Calculations on spinel CoFe2O4 in Fd-3m (element: O) with r2SCAN+U, with a core hole and no reference yield an average O 1s core-level binding energy (r2SCAN+U with a core hole) of 529.16 eV.